Simulation summary

Within MACE-MPA-0 (machine-learned potential), Ta3TiRu4Ni4Pt4 (Immm, No. 71) is found to have a formation energy of -0.5 eV/atom.